C: diamond with 1 N, 2 Si and 1 H added, and 4 C removed, in charge state −1, structure c3bad8 by our DFT code (PBEsol) => E − E_initial -0.11 eV
cubic CaPt3S4 (Pm-3n, #223), (211) surface by r²SCAN+rVV10 => valence band maximum below the vacuum level 5.5 eV
orthorhombic Ca2La7In3N3 (Cmmm, #65) by DFT-PBE => volume 27 Å^3/atom
SrAl2S4 (I422) by DFT-HSE06 => calculated E_gap 5.0 eV
trigonal LaGeSbO6 (P312, #149) by r²SCAN+rVV10 => E_form -2.4 eV per atom
Zn PKA in GaN (ε = +2%) by VASP (LDA) => knock-on threshold electron energy 326 keV, energy stored in the Frenkel pair 7.78 eV, energy barrier to the displaced atom's return 0.514 eV, relaxation volume of the pair 12.8 Å³
paralaurionite (Pb(OH)Cl), (110) surface by r²SCAN+rVV10 => surface energy 0.4 J/m^2
GaSbO4 (I41md) by DFT-r2SCAN => volume 11 Å^3/atom